{"compound": "ordered HgTe0.5S0.5", "space_group": "Fmmm", "system": "pressure: 4 GPa", "method": "DFT (PBEsol)", "DOS within ~0.2 eV of E_F [states/eV per atom]": 0.462}
{"compound": "Re2SSe3", "space_group": "P3m1", "system": "on the lattice of W2SSe3", "method": "DFT-LDA", "DOS within ~0.2 eV of E_F [states/eV per atom]": 0.818}